- Rh substituting for Al at the Σ3 (112)[1-10] symmetric tilt grain boundary in CsCl-type RhAl, substituting on the most open Al site, one antisite atom per 0.87 nm²: r²SCAN (remark: not checked against measurements) E_seg relative to a substitutional site in bulk RhAl (negative if bound) 0.29 eV